{"compound": "Nb2Se9(01-1) surface", "space_group": "P-1", "system": "3 Se termination above 2 Se, from the bulk band edges", "method": "r2SCAN+rVV10", "electron affinity (EA) [eV]": 4.11}
{"compound": "K2Zn(NH2)4(110) surface", "space_group": "P-1", "system": "2 H termination above H, from the bulk band edges", "method": "HSE06", "electron affinity (EA) [eV]": 0.83}
{"compound": "SrNiRuO6(021) surface", "space_group": "C2", "system": "O termination above Ni, from the bulk band edges", "method": "r2SCAN+U", "electron affinity (EA) [eV]": 5.13}
{"compound": "claudetite II (As2O3)", "system": "(001)-oriented surface, AsO termination above AsO and O, from the bulk band edges", "method": "HSE06", "electron affinity (EA) [eV]": 2.06}
{"compound": "Sr2CaBi2(0001) surface", "space_group": "P-3m1", "system": "Sr termination above Bi, from the bulk band edges", "method": "r2SCAN+rVV10", "electron affinity (EA) [eV]": 2.39}
{"compound": "MgCdTe2", "space_group": "Pmc21", "system": "(010) surface, ending in CdTe over MgTe, from the bulk band edges", "method": "HSE06", "electron affinity (EA) [eV]": 3.76}
{"compound": "BiIn3S6(10-1) surface", "space_group": "P21/m", "system": "S termination above In and S, from the bulk band edges", "method": "r2SCAN+rVV10", "electron affinity (EA) [eV]": 4.30}
{"compound": "SnO2", "space_group": "Pbcn", "system": "(110) surface, ending in O over Sn, O and O, from the bulk band edges", "method": "HSE06", "electron affinity (EA) [eV]": 5.67, "experiment": "SnO2 (P42/mnm): electron affinity = 4.8 eV"}
{"compound": "HfGe2O6(11-1) surface", "space_group": "C2/c", "system": "O termination above Ge, from the bulk band edges", "method": "HSE06", "electron affinity (EA) [eV]": 3.55}
{"compound": "RbF·H2O(100) surface", "space_group": "Pnma", "system": "O termination above 2 H, from the bulk band edges", "method": "r2SCAN", "electron affinity (EA) [eV]": 1.81}
{"compound": "Ba3OS2(10-11) surface", "space_group": "P-3m1", "system": "a half-occupied layer of O termination above Ba, from the bulk band edges", "method": "HSE06", "electron affinity (EA) [eV]": 1.59}
{"compound": "LaCuOS", "space_group": "P4/nmm", "system": "(101) surface, ending in La over CuO, from the bulk band edges", "method": "r2SCAN", "electron affinity (EA) [eV]": 0.75}